First-principles data

crystal, symmetry, system, functional, remark, bulk elastic modulus [GPa]
Cr5NiSe8, "P2/m, #10", -, PET-OMat-S (machine-learned potential), -, 59
NiPd5, "C2/m, #12", -, EAM (force field), -, 190
In4BiAs2Sb, "C2, #5", -, MACE-MPA-0 (machine-learned potential), -, 43
Ti4PdCu, P4/mmm, on the lattice of Zr4PdCu, SevenNet-l3i5 (machine-learned potential), -, 38
Mo7Co, "R-3m, #166", -, PBEsol, not the ground state, 266
In3Al5PAs7, "Pm, #6", -, MACE-MPA-0 (machine-learned potential), -, 69
Sc2Ni2Ge3, "Cmcm, #63", -, PET-OMat-S (machine-learned potential), -, 115
Ba2YLuAu2Te6, "C2/m, #12", -, PET-OMat-S (machine-learned potential), -, 34